Calculated properties

Crystal & System & Functional & Remark & Result \\
\hline
gas-phase reaction GaMe2(NEtMe) → GaMe2 + NEtMe & - & ωB97M-V//PBE0-D3(BJ) & not checked against measurements & bond dissociation enthalpy at 298 K 330.3 kJ/mol; Gibbs energy of reaction at 298 K and 1 bar 274 kJ/mol; Gibbs energy of reaction at 500 K and 1 bar 236 kJ/mol; Gibbs energy of reaction at 700 K and 1 bar 198 kJ/mol \\
gas-phase reaction CrO2(NMe2)2 → CrO2(NMe2) + NMe2 & - & r2SCAN-D4//PBE0-D3(BJ) & not checked against measurements & bond dissociation enthalpy at 298 K 249.5 kJ/mol \\
gas-phase reaction ZrI(NMe2)3 → Zr(NMe2)3 + I & - & CCSD(T)//PBE0-D3(BJ) & not checked against measurements & bond dissociation enthalpy at 298 K 392.4 kJ/mol \\
the gas-phase reaction AlEt3(PH3) → AlEt3 + PH3 & - & r2SCAN-D4//PBE0-D3(BJ) & this method missed its lab check & bond dissociation enthalpy at 298 K 48.8 kJ/mol \\
gas-phase reaction VPhCl3 → VCl3 + Ph & - & CCSD(T)//PBE0-D3(BJ) & not checked against measurements; the program warned about an electronic state & bond dissociation enthalpy at 298 K 245.9 kJ/mol \\
gas-phase reaction CoH(CO)4 → Co(CO)4 + H & - & PBE0-D3(BJ) & not checked against measurements & bond dissociation enthalpy at 298 K 243.3 kJ/mol; reaction entropy at 298 K and 1 bar 126 J/(mol K) \\
gas-phase reaction WCl(NMe2)5 → W(NMe2)5 + Cl & - & PBE0-D3(BJ) & the functionals disagree widely & bond dissociation enthalpy at 298 K 342.0 kJ/mol; reaction entropy at 298 K and 1 bar 138 J/(mol K) \\
gas-phase reaction Ir(thd)(C2H4)2 → Ir(thd)(C2H4) + C2H4 & thd: 2,2,6,6-tetramethyl-3,5-heptanedionato & ωB97M(2)//PBE0-D3(BJ) & not checked against measurements & bond dissociation enthalpy at 298 K 247.3 kJ/mol \\
gas-phase reaction BCl2(NEt2) → BCl(NEt2) + Cl & - & PBE0-D3(BJ) & not checked against measurements & bond dissociation enthalpy at 298 K 495.8 kJ/mol; reaction entropy at 298 K and 1 bar 151 J/(mol K) \\
gas-phase reaction TaBr4 → TaBr3 + Br & - & ωB97M-V//PBE0-D3(BJ) & a ground state's spin is unsure & bond dissociation enthalpy at 298 K 355.5 kJ/mol; Gibbs energy of reaction at 298 K and 1 bar 311 kJ/mol; Gibbs energy of reaction at 500 K and 1 bar 280 kJ/mol; Gibbs energy of reaction at 700 K and 1 bar 249 kJ/mol \\
gas-phase reaction SnF4(thf) → SnF4 + THF & thf: tetrahydrofuran & PBE0-D3(BJ) & not checked against measurements & bond dissociation enthalpy at 298 K 92.6 kJ/mol; reaction entropy at 298 K and 1 bar 153 J/(mol K) \\
gas-phase reaction Sb(SiMe3)3 → Sb(SiMe3)2 + SiMe3 & - & r2SCAN-D4//PBE0-D3(BJ) & - & bond dissociation enthalpy at 298 K 248.8 kJ/mol \\
gas-phase reaction WCl4(OH)2 → WCl4(OH) + OH & - & r2SCAN-D4//PBE0-D3(BJ) & not checked against measurements & bond dissociation enthalpy at 298 K 311.6 kJ/mol \\
gas-phase reaction AlH3(thf) → AlH3 + THF & thf: tetrahydrofuran & PBE0-D3(BJ) & this method missed its lab check & bond dissociation enthalpy at 298 K 102.7 kJ/mol; reaction entropy at 298 K and 1 bar 141 J/(mol K) \\
the gas-phase reaction WEt5 → WEt4 + Et & - & ωB97M-V//PBE0-D3(BJ) & - & bond dissociation enthalpy at 298 K 155.8 kJ/mol; Gibbs energy of reaction at 298 K and 1 bar 94 kJ/mol; Gibbs energy of reaction at 500 K and 1 bar 53 kJ/mol; Gibbs energy of reaction at 700 K and 1 bar 14 kJ/mol \\
gas-phase reaction BEtCl2 → BEtCl + Cl & - & r2SCAN-D4//PBE0-D3(BJ) & not checked against measurements & bond dissociation enthalpy at 298 K 495.7 kJ/mol \\
gas-phase reaction GaHI2 → GaHI + I & - & CCSD(T)//PBE0-D3(BJ) & not checked against measurements & bond dissociation enthalpy at 298 K 297.3 kJ/mol \\
gas-phase reaction YCp2(hmds) → YCp2 + hmds & hmds: bis(trimethylsilyl)amido & r2SCAN-D4//PBE0-D3(BJ) & not checked against measurements & bond dissociation enthalpy at 298 K 446.7 kJ/mol \\
gas-phase reaction SnMe2(OMe)2 → SnMe2(OMe) + OMe & - & ωB97M(2)//PBE0-D3(BJ) & not checked against measurements & bond dissociation enthalpy at 298 K 343.5 kJ/mol \\
gas-phase reaction Mo(OH)4 → Mo(OH)3 + OH & - & CCSD(T)//PBE0-D3(BJ) & not checked against measurements & bond dissociation enthalpy at 298 K 345.9 kJ/mol \\
gas-phase reaction ScEtCl2 → ScCl2 + Et & - & PBE0-D3(BJ) & not checked against measurements & bond dissociation enthalpy at 298 K 269.9 kJ/mol; reaction entropy at 298 K and 1 bar 173 J/(mol K) \\
gas-phase reaction Ru(PhEt)(C4H6) → Ru(C4H6) + PhEt & C4H6: butadiene, PhEt: ethylbenzene & ωB97M(2)//PBE0-D3(BJ) & not checked against measurements; far from the other functionals & bond dissociation enthalpy at 298 K 359.4 kJ/mol \\
gas-phase reaction Ag(hfac)(NCMe) → Ag(hfac) + MeCN & NCMe: acetonitrile, hfac: hexafluoroacetylacetonato & ωB97M(2)//PBE0-D3(BJ) & not checked against measurements & bond dissociation enthalpy at 298 K 99.7 kJ/mol \\
gas-phase reaction RuCpEt(CO)2 → RuCp(CO)2 + Et & - & ωB97M(2)//PBE0-D3(BJ) & not checked against measurements & bond dissociation enthalpy at 298 K 237.3 kJ/mol \\
gas-phase reaction BiI3 → BiI2 + I & - & CCSD(T)//PBE0-D3(BJ) & not checked against measurements & bond dissociation enthalpy at 298 K 180.0 kJ/mol \\
gas-phase reaction TiCl4(thf) → TiCl4 + THF & thf: tetrahydrofuran & CCSD(T)//PBE0-D3(BJ) & not checked against measurements & bond dissociation enthalpy at 298 K 61.1 kJ/mol \\
gas-phase reaction GaCl2(NH2) → GaCl2 + NH2 & - & CCSD(T)//PBE0-D3(BJ) & not checked against measurements & bond dissociation enthalpy at 298 K 369.1 kJ/mol \\
the gas-phase reaction Co(OAc)2 → Co(OAc) + OAc & - & PBE0-D3(BJ) & not checked against measurements & bond dissociation enthalpy at 298 K 463.1 kJ/mol; reaction entropy at 298 K and 1 bar 179 J/(mol K) \\
gas-phase reaction HfCl2(OiPr)2 → HfCl2(OiPr) + OiPr & - & PBE0-D3(BJ) & not checked against measurements & bond dissociation enthalpy at 298 K 495.1 kJ/mol; reaction entropy at 298 K and 1 bar 186 J/(mol K) \\
gas-phase reaction SnF4(NMe3) → SnF4 + NMe3 & - & CCSD(T)//PBE0-D3(BJ) & not checked against measurements & bond dissociation enthalpy at 298 K 145.7 kJ/mol \\
gas-phase reaction GaCl2(NMe2) → GaCl(NMe2) + Cl & - & CCSD(T)//PBE0-D3(BJ) & not checked against measurements & bond dissociation enthalpy at 298 K 423.9 kJ/mol \\
the gas-phase reaction GaBr3 → GaBr2 + Br & - & PBE0-D3(BJ) & not checked against measurements & bond dissociation enthalpy at 298 K 332.9 kJ/mol; reaction entropy at 298 K and 1 bar 144 J/(mol K) \\